Formula & Space group & Case & Functional & Remark & Result \\
\hline
tetragonal Zr$_{2}$VSi$_{2}$ & P4/mbm & - & SevenNet-0 (machine-learned potential) & - & frequency of the lowest Γ-point optical mode (negative values denote imaginary frequencies) 85.98 1/cm \\
monoclinic CsSbO$_{2}$ & C2/c & - & DD-PBE0 & - & calculated lowest direct band-gap energy E$_{dir}$ 4.311 eV \\
tetragonal SrNi$_{2}$As$_{2}$ & I4/mmm & -1.5% biaxial strain in the (100) plane & HSE06 & - & frequency of the lowest Γ-point optical mode (negative values denote imaginary frequencies) 32.60 1/cm \\
K2AcLaS4 & P2/m & - & PBEsol & doubtful & conduction-band effective mass 0.65 m₀ \\
orthorhombic Ta$_{3}$WSi$_{2}$ & Fmm2 & - & r²SCAN & - & ΔH$_{f}$ -0.5 eV per atom \\
tetragonal Ca$_{4}$BiS$_{2}$I & I4/mmm & - & LDA & doubtful & direction-averaged hole mass m$_{h}$ (harmonic mean) 0.315 m₀ \\
BaSiN2 & I-42d & +1.6% biaxial strain in the (110) plane & G0W0+BSE & - & refractive index at 589 nm including excitonic effects 2.536 \\
orthorhombic SrCuO$_{2}$ & - & +2.4% shear strain between [010] and [001] & PET-OMat-S (machine-learned potential) & - & energy relative to the unstrained structure 1.807 meV per atom; tangential stress 1.635 GPa \\